When polar orthorhombic (space group No. 29) ZrO2 co-substituted with La (6.25% of cation sites) and Si (3.12% of cation sites) plus compensating O-site vacancies (1.56% of O sites) (stress-free, one quasi-random Zr29La2SiO63 cell, single domain, axis 1 the long one and 3 along the polarization as counted from fluorite) is calculated with r²SCAN+rVV10 (remark: not checked against measurements; uncertain, as one strain is very soft), the piezoelectric constant d33 is -17.8 pm/V, the piezoelectric constant d31 is -16.8 pm/V, the piezoelectric constant d32 is -39.2 pm/V, the piezoelectric constant d15 is 191.9 pm/V and the piezoelectric constant d24 is 189.7 pm/V.
When Fe replacing Si in sinoite (Si2ON2) is calculated with DD-RSH-CAM (remark: less sure for a partly filled d or f shell; the host's gap may be too wide; this method missed its lab check), the transition level above valence band (+1/0) is 1.22 eV, the transition level below conduction band (+1/0) is 6.88 eV, the transition level above valence band (0/-1) is 1.85 eV, the transition level below conduction band (0/-1) is 6.26 eV, the transition level above valence band (-1/-2) is 6.05 eV and the transition level below conduction band (-1/-2) is 2.05 eV.
When a Si dangling bond (backed by two Si and one Ge, a centre of the Pb family) near the interface of SiO2 on strained Si0.75Ge0.25(001), lattice-matched in-plane to Si (0.9 Å into the Si0.75Ge0.25 from interface 1, total charge 0, reaction: Si-H + HF → Si-F + H2) is calculated with r²SCAN + harmonic transition-state theory (remark: one path at one site in one model; the products have a lower arrangement; only H's modes are counted; no tunnelling; not checked against measurements), the kinetic isotope effect on the reverse rate, hydrogen over deuterium (at 125 °C) is 2.0 and the kinetic isotope effect on the reverse rate, hydrogen over deuterium (at 400 °C) is 2.0.
When Gd replacing Ga in GaN (neutral, 1e20 defects/cm³) is calculated with r²SCAN + T-matrix and Boltzmann transport (remark: this method missed its lab check), the mean phonon-defect scattering rate from the force-constant change alone (1 THz) is 0.19 ns⁻¹, the mean phonon-defect scattering rate from the force-constant change alone (1.5 THz) is 1.1 ns⁻¹, the mean phonon-defect scattering rate from the force-constant change alone (2 THz) is 4.1 ns⁻¹, the mean phonon-defect scattering rate from the force-constant change alone (3 THz) is 52 ns⁻¹, the mean phonon-defect scattering rate from the force-constant change alone (4 THz) is 90 ns⁻¹ and the mean phonon-defect scattering rate from the force-constant change alone (6 THz) is 24 ns⁻¹.
When gaseous SnMe3(vinyl) (name: trimethyl(vinyl)tin) is calculated with r²SCAN-D4//ωB97X-D3(BJ) (remark: not checked against measurements), the vertical ionization energy is 8.85 eV and the adiabatic ionization energy is 8.29 eV.
When TiH(N(CH3)2)2Cl adsorbed on Al-terminated Al3Ti(110) is calculated with rev-vdW-DF2, the net Bader charge on the adsorbate is -1.66 e, the work function change on adsorption (one adsorbate per 1.4 nm²) is -0.52 eV and the highest harmonic wavenumber of the adsorbate is 3023 cm-1.
When the conversion of singlet octahedral [Cd(OH)(H2O)5]⁺ to singlet trigonal bipyramidal [Cd(OH)(H2O)4]⁺ in aqueous solution (balanced by liquid water) is calculated with r²SCAN-D4/SMD//B3LYP-D4 with no outer waters (remark: not checked against measurements), the standard Gibbs energy change at 25 °C is 3.5 kJ/mol.
We ran a collision-limit estimate on PBE0-D3(BJ) on the gas-phase reaction MoCpEt(CO)3 → MoEt(CO)3 + Cp (remark: not checked against measurements) and found that its log10 of an upper bound on the high-pressure rate constant in s⁻¹ (200 °C) is -19.3, its log10 of an upper bound on the high-pressure rate constant in s⁻¹ (300 °C) is -12.2 and its log10 of an upper bound on the high-pressure rate constant in s⁻¹ (400 °C) is -7.3.
When the reaction cyclo[CCCHCHCHCH]* → cyclo[CCCCHCHCH]* + H* on Ir(111) is calculated with RPBE//rev-vdW-DF2 (remark: not checked against measurements), the reaction energy (each species adsorbed separately) is 0.81 eV.
When the reaction HfCl4 → HfCl3* + Cl* at a full inhibitor layer of butanal (bound by butanal → C4H7O* + ½ H2; 5.6 per nm²), less one molecule per cell, on clean (100) surface of TiN (1.78 nm² cell) is calculated with optB88-vdW//r²SCAN+rVV10 (remark: not checked against measurements; from a constrained structure, not a true saddle; other bonds change too), the transition-state energy (relative to the separated reactants) is -0.50 eV and the shift of the transition-state energy by the inhibitor (inhibited less uninhibited surface, each at its best site) is 1.34 eV.
We ran HSE06 hybrid DFT on a F–vacancy defect pair (F_O–V_O) in quartz (SiO2) (P3221) (in its lowest form at each charge) (remark: not checked against measurements) and found that its relaxation volume (charge +1, Fermi level at the valence band top) is -16.5 Å³, its relaxation volume (charge +1, Fermi level at the conduction band bottom) is 0.3 Å³, its slope of the formation energy with tensile biaxial strain in the (001) plane (charge +1, Fermi level at the valence band top) is 66 meV/%, its slope of the formation energy with tensile strain under uniaxial stress along [100] (charge +1, Fermi level at the valence band top, minimum over orientations) is 4 meV/% and its slope of the formation energy with tensile strain under uniaxial stress along [100] (charge +1, Fermi level at the valence band top, maximum over orientations) is 70 meV/%.
When gaseous WCp(CO)⁺ (triplet, cation of: carbonyl(cyclopentadienyl)tungsten) is calculated with ωB97M-V//ωB97X-D3(BJ) (remark: the singlet is spin-contaminated, so the true gap is probably about twice this), the electronic energy of the singlet relative to the triplet is 0.27 eV.
When zinc-blende CuCl (F-43m) is calculated with rev-vdW-DF2 (remark: not checked against measurements; has imaginary modes), the harmonic free energy of formation at 200 °C (from solid Cu and Cl2 gas at 1 bar) is -0.357 eV/atom, the harmonic free energy of formation at 300 °C (from solid Cu and Cl2 gas at 1 bar) is -0.330 eV/atom and the harmonic free energy of formation at 400 °C (from solid Cu and Cl2 gas at 1 bar) is -0.304 eV/atom.
We ran r²SCAN+rVV10 on the reaction HfCp(NMe2)3 → C11H22HfN3* + H* (by C-H scission; HfCp(NMe2)3 = (cyclopentadienyl)tris(dimethylamido)hafnium) at a full inhibitor layer of aniline (bound by aniline → C6H6N* + ½ H2; 1.9 per nm²) on bare Ru(0001) (1.57 nm² cell) and found that its Bader charge of the reacting Ru atom at the transition state is 0.06 e, its Bader charge of the reacting C atom at the transition state is -0.27 e and its Bader charge of the reacting H atom at the transition state is -0.02 e.
We ran r²SCAN+rVV10 on Pca2₁ Hf0.75Zr0.25O2 with an uncompensated oxygen-vacancy concentration of 4.69% of the O sublattice (stress-free, one quasi-random Hf24Zr8O61 cell, uniform polarization reversal with oxygen crossing the cation planes, through Pbcm) (remark: not checked against measurements) and found that its switching barrier is 134.9 meV per formula unit, its energy of the reversed state relative to the start, with the dopants left in place is 10.7 meV per formula unit and its spontaneous polarization (half the charge switched along c) is 65.9 μC/cm².
We ran HSE06 on r²SCAN geometries on an O atom (bonded to 1 In, 1 Ga and 1 Zn; 3.34 Å from the defect) at an O vacancy holding one H (charge -1; as H on metal; the missing O was bonded to 4 In; nearest metals In at 1.9 Å, In at 2.0 Å, In at 2.5 Å, In at 2.7 Å and Ga at 3.6 Å) in amorphous InGaZnO4 of low density (5.53 g/cm³) (remark: such values missed their lab check; a learned potential made the glass; metals trap two of the electrons, and in HSE06 such forms are almost never as stable as charge +1; includes a lasting rearrangement of the glass) and found that its quadrupole coupling C_Q of ¹⁷O is 5.69 MHz.
When a freestanding (111) thin film (t = 0.62 nm) of NiSi2 (Fm-3m) (6 atomic layers, both faces Si-terminated and cut 0.78 Å above the next Ni layer, with 8 H atoms/nm² adsorbed in an ordered layer on the top face, 300 K, current along [1-21]) is calculated with RPBE on rescaled r²SCAN geometries (remark: not checked against measurements), the ballistic conductance per width (Fermi level shifted by -0.2 eV) is 6.43 G₀/nm, the ballistic conductance per width (Fermi level shifted by -0.1 eV) is 5.75 G₀/nm, the ballistic conductance per width (Fermi level shifted by +0.1 eV) is 3.79 G₀/nm and the ballistic conductance per width (Fermi level shifted by +0.2 eV) is 3.22 G₀/nm.
When one Ne atom in ZrO2 (amorphous) (at one cell's lowest site, centred 2.38 Å from the nearest atom of the undisturbed glass, closest contact Ne to Zr 2.52 Å) is calculated with r²SCAN+rVV10 (remark: not checked against measurements; a learned potential made the glass), the solution energy (from the free gas, negative if bound) is 0.31 eV and the zero-point correction to the solution energy is 0.04 eV.
When interstitial N in zinc-blende BP (F-43m) (charge +1, no free-carrier scattering, 1e20 defects/cm³) is calculated with HSE06 (partly with r²SCAN force constants) + T-matrix and Boltzmann transport (remark: the same calculation in r2SCAN missed its lab check on dopants that give free carriers; from a small supercell, whose images affect the defect strongly), the reduction of the lattice thermal conductivity at 300 K is 63 % and the added thermal resistivity at 300 K is 3.1 m K/kW.
When an In atom (neighbours O at 2.13, 2.18, 2.22, 2.25 and 2.26 Å; H at 2.06 Å; nearest metal Ga at 3.08 Å; 2.06 Å from the defect) at an O vacancy holding one H (charge 0; as H on metal; the missing O was bonded to 2 In and 1 Ga; nearest metals Ga at 1.8 Å, In at 2.2 Å, In at 2.3 Å, Ga at 3.0 Å and Ga at 3.4 Å) in In-Ga-O in the amorphous phase (In:Ga at. ratio 1:2) is calculated with r2SCAN meta-GGA (remark: a learned potential made the glass; this form is never the stable one in HSE06), the net s spin on the atom (in its PAW sphere) is 0.003 electrons, the net p spin on the atom (in its PAW sphere) is 0.005 electrons and the net d spin on the atom (in its PAW sphere) is 0.002 electrons.
When the RuCl₄(a) + SiI₃(a) → RuCl₃(a) + SiClI₃(a) step at the ruthenium/silicon-terminated (110) plane of RuSi with the CsCl crystal structure is calculated with r²SCAN+rVV10//rev-vdW-DF2 (remark: the same calculation in rev-vdW-DF2 missed its lab check; the path may rise further; only an estimate, as no saddle converged; further bonds break past the saddle), the activation barrier from the separately adsorbed reactants is 1.41 eV.
When hydrolysis of the Si–N bond in the silicon nitride cluster model Si(NH2)2F-NH2 by water in aqueous solution (3 further explicit waters, in pure water, associative path) is calculated with ωB97M-V/SMD//B3LYP-D4 (remark: this method missed its lab check), the electronic energy of the product complex relative to the separated reactants is -135.9 kJ/mol.
We ran scalar-relativistic r²SCAN on a free pair of neutral antimony and lead atoms (lowest electronic state found, spin-unrestricted) and found that its net number of unpaired spins (1.6 Å apart) is 1, its net number of unpaired spins (1.8 Å apart) is 1, its net number of unpaired spins (2 Å apart) is 1, its net number of unpaired spins (2.2 Å apart) is 1 and its net number of unpaired spins (2.4 Å apart) is 1.
When gaseous GeHFCl2 (name: dichlorofluorogermane) is calculated with r²SCAN-D4//ωB97X-D3(BJ) (remark: this method's mean absolute error is over its lab check's limit), the vertical ionization energy is 11.64 eV.
When layered hexagonal Al0.83Sc0.17N alloyed with Lu (16.7% of the cation sublattice), flat layers imposed (stress-free, one quasi-random Al32Sc8Lu8N48 cell) is calculated with DFT-LDA (remark: not checked against measurements), the energy relative to the wurtzite phase is 82.9 meV per formula unit.
We ran HSE06-D3(BJ)//r²SCAN+rVV10 on the etch step Cl2(g) → Cl (near the surface, with no covalent bond to it) + Cl (on a further Si), with none of the surface's bonds parted (the first reaction of Cl2 near the Si-Si back bond of (*Si)SiCl3; once the site has reacted with 2 Cl2) on Si0.5Ge0.5(100)-(2×1) surface, each dimer atom capped by one Cl (1.22 nm² cell) (remark: r2SCAN+rVV10 missed its lab check on barriers; a higher saddle may lie on the way; a lower path may exist; another bond may react more easily; includes the strain of a crowded layer; one random arrangement of the alloy) and found that its activation barrier (from the adsorbed state) is 1.36 eV, its transition-state energy (relative to the separated reactants) is 1.13 eV, its reverse barrier is 0.12 eV and its overall barrier (largest rise from any state to a later one) is 1.36 eV.
When an O atom (bonded to 3 In and 1 Zn; 2.61 Å from the defect) at interstitial H (charge -1; as H on metal; nearest metals Zn at 1.7 Å, Zn at 1.7 Å, In at 2.7 Å, In at 3.2 Å and Zn at 3.4 Å) in a-In–Ga–Zn–O with cation ratio In:Ga:Zn = 2:1:2 is calculated with r2SCAN meta-GGA (remark: such values missed their lab check; a learned potential made the glass; usually not the lowest form at this charge), the quadrupole coupling C_Q of ¹⁷O is -2.24 MHz and the field-gradient asymmetry η is 0.26.
When zinc blende GaN with Ca on 6.25% of the cation sites and compensating vacancies on 2.08% of the N sites (stress-free, one quasi-random Ga45Ca3N47 cell) is calculated with r²SCAN+rVV10, the effective coordination number of Ga is 3.9, the mean bond length of Ga is 1.945 Å, the effective coordination number of Ca is 3.3, the mean bond length of Ca is 2.209 Å, the effective coordination number of N is 3.9 and the mean bond length of N is 1.950 Å.
When COH(ads) → OH(ads) + C(ads) on Co(0001) is calculated with rev-vdW-DF2, the C-O distance in the transition state (breaking bond) is 2.01 Å, the magnitude of the transition state's imaginary frequency (rigid slab) is 278 cm-1, the net Bader charge on the adsorbate in the transition state is -0.87 e and the zero-point correction to the forward barrier is -0.05 eV.
We ran ωB97X-D3(BJ) on the prereaction complex for the ligand exchange In(CH3)3(g) + AlH(CH3)2(g) → InH(CH3)2(g) + Al(CH3)3(g) (singlet) and found that its Al-C distance (bond that the reaction forms) is 2.12 Å and its Al-C Mayer bond order (bond that the reaction forms) is 0.67.
We ran r2SCAN meta-GGA on B on Si's site in β-Si3N4 (P63/m) (charge 0, Cs symmetry, local vibrational mode: the highest of 2, in a phonon gap) and found that its share of the mode's kinetic energy (on the defect's B) is 0.19, its share of the mode's kinetic energy (on an N 1.59 Å from the defect's B, the higher in share of 2 such) is 0.17, its share of the mode's kinetic energy (on an N 1.58 Å from the defect's B) is 0.17, its share of the mode's kinetic energy (on an N 1.59 Å from the defect's B, the lower in share of 2 such) is 0.15 and its share of the mode's kinetic energy (on an N 1.72 Å from the defect's B) is 0.03.
We ran HSE06 hybrid DFT on an oxygen divacancy (V_O–V_O) in zircon (ZrSiO4) (in its lowest form at each charge) (remark: not checked against measurements) and found that its slope of the formation energy with tensile biaxial strain in the (001) plane (charge +4, Fermi level at the valence band top) is -103 meV/% and its slope of the formation energy with tensile strain under uniaxial stress along [100] (charge +4, Fermi level at the valence band top) is -49 meV/%.